Computed values

We ran WC on Hf2ZrNi in Pnma and found that its calculated band gap is 0.00 eV.

We ran MS2 on TaNbC in P3m1 and found that its calculated band gap is 0.00 eV.

When the (111) NiCd₃ surface in Pm3̄m (4.7 Å film) is calculated with BLYP, the calculated band gap is 0.00 eV.

When HfSeTe in F4̄3m is calculated with HISS, the calculated band gap is 0.55 eV.

We ran HSE06 hybrid DFT on In₂Ga₃P₅ in Imm2 and found that its calculated band gap is 1.92 eV. Experiment gives Ga0.6In0.4P (alloy, F-43m) a band gap of 1.85 eV (approximate, 30-35 nm film made by In ion implantation into GaP(111) and annealing).

When perovskite InCrO₃ is calculated with r2SCAN+rVV10 (remark: not the ground state), the calculated band gap is 1.26 eV.

We ran PBEsol+DMFT on the (001) VW₂ surface in I4/mmm (4.6 Å film) and found that its calculated band gap is 0.00 eV.

We ran r2SCAN meta-GGA on the (101̄0) Sc₄PtNi₂Au surface in R3̄m (6.6 Å film) and found that its calculated band gap is 0.00 eV.

We ran HSE06 hybrid DFT on the (112̄0) InAlPSb surface in R3m (4.2 Å film) and found that its calculated band gap is 2.29 eV.

We ran r2SCAN meta-GGA on the (110) GaAsO₄ surface in C222₁ (10.0 Å film) and found that its calculated band gap is 3.71 eV.

We ran TM on a (100) slab of SrScIn (about 7 Å thick (on the ordered crystal's own axes), with Al for the outermost In) and found that its calculated band gap is 0.00 eV.

We ran r2SCAN meta-GGA on the (112̄0) Ag₂Cu₅ surface in R3̄m (5.3 Å film) and found that its calculated band gap is 0.00 eV.

When the (001) InSn₂ surface in I4/mmm (22.1 Å film) is calculated with HSE06 hybrid DFT, the calculated band gap is 0.00 eV.

When the (101̄0) Sc₃Pt₂Ga₃ surface in P6̄2m (12.2 Å film) is calculated with HSE06 hybrid DFT, the calculated band gap is 0.00 eV.

When Ti6Ga2O in Fm-3m is calculated with HISS, the calculated band gap is 0.36 eV.

When a (10-11) film of Ta5Nb2Ni6 (about 8 Å thick (on the ordered crystal's own axes)) is calculated with DFT-LDA, the calculated band gap is 0.00 eV.